First-principles data

At the HSE06 level, the (Mg_Si–S_C) defect complex in 4H-SiC (4H polytype, charge +1, spin 1/2, on the quasi-cubic site of C and the quasi-cubic site of Si, about C1 symmetry, nucleus: Si with 4 C at 1.85 to 1.89 Å, 1.85 Å from the atom with the most spin) shows a spin density integrated over the atom's Voronoi cell of 0.003 electrons, an integrated s spin density inside the atomic PAW sphere of -0.003 electrons, a p-orbital spin population in the atom's PAW sphere of -0.004 electrons and an integrated d spin density inside the atomic PAW sphere of 0.010 electrons.